Simulation summary

According to PBE0, a W-on-Hf substitution paired with a Zr-on-Hf substitution in monoclinic hafnia (P21/c, No. 14) has an Eb (W_Hf^2+ + Zr_Hf^0 → (W_Hf–Zr_Hf)^2+, isolated defects minus complex) of 0.02 eV, an Eb (W_Hf^1+ + Zr_Hf^0 → (W_Hf–Zr_Hf)^1+, isolated defects minus complex) of 0.01 eV, an Eb (W_Hf^0 + Zr_Hf^0 → (W_Hf–Zr_Hf)^0, isolated defects minus complex) of 0.01 eV and an Eb (W_Hf^1- + Zr_Hf^0 → (W_Hf–Zr_Hf)^1-, isolated defects minus complex) of -0.29 eV.

According to HSE06 hybrid DFT, a Hf-on-Zr substitution paired with a Sc-on-Zr substitution in monoclinic zirconium dioxide (P21/c, No. 14) has an Eb (Hf_Zr^0 + Sc_Zr^0 → (Hf_Zr–Sc_Zr)^0, isolated defects minus complex) of 0.00 eV and an Eb (Hf_Zr^0 + Sc_Zr^1- → (Hf_Zr–Sc_Zr)^1-, isolated defects minus complex) of 0.01 eV.